La10Si8N3 [P-62m, No. 189]
functional: DFT-r2SCAN
volume per atom: 23.9 Å³/atom

BaRh(SO4)2 [P-1, No. 2]
functional: DFT-r2SCAN
volume per atom: 14.1 Å³/atom

Mg2PdSi2 [P4/mbm, No. 127]
functional: DFT-r2SCAN
volume per atom: 16.7 Å³/atom

Y2Ga3Sn3 [Pmmm, No. 47]
functional: DFT-r2SCAN
volume per atom: 22.6 Å³/atom

Cs2NpBr5Cl [I4mm, No. 107]
functional: r2SCAN+U
volume per atom: 38.3 Å³/atom

Na6SnI8 [Fm-3m, No. 225]
functional: r2SCAN+rVV10
volume per atom: 34.7 Å³/atom

Mo2NCl8 [P2/c]
functional: r2SCAN+U+rVV10
volume per atom: 24.9 Å³/atom

Sr2ZnSb2 [Cmc2_1, No. 36]
functional: r2SCAN+rVV10
volume per atom: 31.8 Å³/atom